Simulation summary

InGaAlP3 (P3m1), neutral missing aluminum atom (site 2 of 2), 36-atom supercell, referenced to the pure elements by GGA-PBEsol -> energy of formation 4.9 eV
Pt (Fm-3m), neutral Pt vacancy, 27-atom cell, from the pure elements by GGA-PBEsol -> energy of formation 0.8 eV; vs lab value: Pt (Fm-3m): vacancy formation energy 1.54 eV (single crystal, bulk vacancy, from islands on (111) surface, island size change kinetics)
PbGeO3 (R-3c), neutral Ge vacancy, 40-atom cell, from the pure elements by GGA-PBEsol -> energy of formation 5.8 eV
GaP (gallium(III) phosphide) (R-3m), neutral missing phosphorus atom, biaxially strained by +0.75% in the (0001) plane, supercell of 28 atoms, gallium-rich by optB88-vdW (remark: doubtful: it includes the strain energy of another functional's geometry) -> energy of formation 1.6 eV
Cd5HgS2Se4 (P3m1), neutral missing sulfur atom (next to 4 Cd), 36-atom supercell, referenced to the pure elements by GGA-PBE -> energy of formation 2.5 eV
A-gadolinia, neutral missing oxygen atom (6-fold site), 30-atom cell, O-rich growth conditions by GGA-PBEsol -> energy of formation 6.1 eV
ZrTiSi4 (Amm2), neutral Si vacancy (site 4 of 4), 30-atom cell, from the pure elements by GGA-PBEsol -> energy of formation 1.8 eV
MnZn (Pm-3m), neutral Mn vacancy, 32-atom cell, Mn-rich by SevenNet-0 (machine-learned potential) -> energy of formation 0.3 eV
ordered Hf0.2Ti0.8N (R-3m), neutral antisite titanium on the hafnium sublattice, 40-atom supercell, referenced to the pure elements by GGA-PBEsol -> energy of formation -0.3 eV
Au4PbBi (F-43m), neutral Pb vacancy, 24-atom cell, from the pure elements by MACE-MPA-0 (machine-learned potential) -> energy of formation 0.7 eV
ordered In0.5Ga0.5Te (P-6m2), neutral missing indium atom, 32-atom supercell, referenced to the pure elements by PBE+D3(BJ) (remark: doubtful) -> energy of formation 1.7 eV
rock-salt niobium monocarbide (Fm-3m), neutral oxygen at an interstitial site, 32-atom supercell, referenced to the pure elements by MACE-MPA-0 (machine-learned potential) -> energy of formation 2.1 eV
Mg5CdO6 (C2/m), neutral missing magnesium atom (site 2 of 3), 24-atom supercell, referenced to the pure elements by GGA-PBEsol -> energy of formation 7.8 eV
Al3As2Sb (I-4m2), neutral missing arsenic atom, 30-atom supercell, referenced to the pure elements by r²SCAN -> energy of formation 4.5 eV
CaNiZnP2 (I-4m2), neutral hydrogen at an interstitial site, 25-atom supercell, referenced to the pure elements by MACE-MPA-0 (machine-learned potential) -> energy of formation 0.9 eV
ordered In0.75Ga0.25P0.75As0.25 (R3m), neutral missing arsenic atom, 32-atom supercell, referenced to the pure elements by GGA-PBEsol -> energy of formation 2.1 eV
Fe2Co3 (I4/mmm), neutral missing cobalt atom (14-fold site), 25-atom cell, Fe-rich growth conditions by GGA-PBE -> energy of formation 1.5 eV
spinel CdIn2O4 (Fd-3m), neutral O vacancy, 28-atom cell, from the pure elements by GGA-PBE -> energy of formation 3.5 eV
PaN (Fm-3m), neutral N vacancy, 32-atom cell, Pa-rich by r²SCAN -> energy of formation 1.2 eV
FeNiP (P-62m), neutral Fe-on-Ni antisite, 27-atom cell, from the pure elements by r²SCAN (remark: doubtful: it includes the strain energy of another functional's geometry) -> energy of formation 0.2 eV
HfTe2 (P-3m1), neutral Li interstitial, under +1.2% of biaxial strain in the (0001) plane, 27-atom cell, Te-rich by DFT-LDA (remark: doubtful: it includes the strain energy of another functional's geometry) -> energy of formation -1.4 eV
ordered W0.5Mo0.5OS (P-6m2), neutral missing tungsten atom, 24-atom supercell, referenced to the pure elements by optB86b-vdW (remark: doubtful: it includes the strain energy of another functional's geometry) -> energy of formation 5.6 eV
TiNbCN (R3m), neutral missing nitrogen atom, 28-atom supercell, referenced to the pure elements by GGA-PBEsol -> energy of formation 2.1 eV
ordered LiTa0.5Nb0.5O3 (R3), neutral antisite tantalum on the lithium sublattice (site 1 of 2), 40-atom supercell, referenced to the pure elements by BLYP (remark: doubtful: it includes the strain energy of another functional's geometry) -> energy of formation 3.4 eV
CaCl2-type silicon dioxide (Pnnm), neutral interstitial oxygen, biaxially strained by +0.8% in the (100) plane, supercell of 24 atoms, oxygen-rich by MACE-MPA-0+D3(BJ) (machine-learned potential) -> energy of formation 5.3 eV
MgZnTe2 (P3m1), neutral Te vacancy (next to 3 Mg and 1 Zn), 36-atom cell, from the pure elements by GGA-PBEsol -> energy of formation 2.9 eV
ZrNi4Zn (F-43m), neutral missing zirconium atom, 24-atom supercell, referenced to the pure elements by GGA-PBEsol -> energy of formation 4.2 eV
Ge (germanium) (P-3m1), neutral hydrogen at an interstitial site, 36-atom supercell, referenced to the pure elements by DFT-LDA (remark: doubtful: it includes the strain energy of another functional's geometry) -> energy of formation 0.8 eV
Ba2LaNbO6 (C2/m), neutral Nb-on-La antisite, 40-atom cell, from the pure elements by r2SCAN+D3(BJ)-ATM (remark: doubtful: it includes the strain energy of another functional's geometry) -> energy of formation 3.3 eV
ordered Sn0.75Ge0.25O2 (P2/m), neutral missing oxygen atom (site 1 of 4), 24-atom supercell, referenced to the pure elements by GGA-PBE -> energy of formation 3.9 eV
YSc3InN5 (Cm), neutral missing nitrogen atom (next to 2 In and 4 Sc), 30-atom supercell, referenced to the pure elements by GGA-PBE (remark: doubtful: it includes the strain energy of another functional's geometry) -> energy of formation 2.1 eV
HfTi2N3 (P-3m1), neutral missing hafnium atom, 24-atom supercell, referenced to the pure elements by MACE-MPA-0 (machine-learned potential) -> energy of formation 3.0 eV